Calculated properties

| formula | system | functional | remark | result |
|---|---|---|---|---|
| hydroxylated monoclinic HfO₂(1̄11) surface (2.3 terminal OH/nm², 2.3 bridging OH/nm²) | surface O atom (bonded to Hf, and to Sn of the adsorbate; accepting an H bond from O; level with the adsorbate-free surface's top heavy atom) beside the adsorbed product of the step O-Sn(NMe2)3* + H2O → O-Sn(NMe2)2(OH)* + HNMe2 (earlier: Sn(NMe2)4 binds at O-H and loses NMe2 as HNMe2), coverage = 0.76/nm2 | r2SCAN ΔSCF on r2SCAN+rVV10 geometries | its lab check passed, but had no case like this; the product may have lower forms | EB(O 1s) (adsorbate-free surface E_vac = 0, calibrated to one experimental line) 534.92 eV; O 1s relative binding energy (substrate line set to zero) -0.29 eV; initial-state contribution to the substrate-referenced oxygen 1s binding-energy shift -0.34 eV; screening component of the substrate-referenced oxygen 1s binding-energy shift 0.05 eV |
| α-cristobalite SiO2(101) with 4.9 single silanols per nm² | surface O atom (bonded to Si, and to W of the adsorbate; 0.1 Å above the adsorbate-free surface's top heavy atom) beside the adsorbed product of the step O-WF5* + AlMe3 → O-WMeF4* + AlMe2F (earlier: WF6 binds at O-H and loses F as HF), coverage 0.61 per nm² | PBEsol ΔSCF on r2SCAN+rVV10 geometries | its lab check passed, but had no case like this; the product may have lower forms | EB(O 1s) (adsorbate-free surface E_vac = 0, calibrated to one experimental line) 538.44 eV; O 1s relative binding energy (substrate line set to zero) 0.50 eV |